cubic MgCdNi$_4$O$_8$ (space group F$\bar{4}$3m) / GGA-PBEsol / calculated band gap 0.00 eV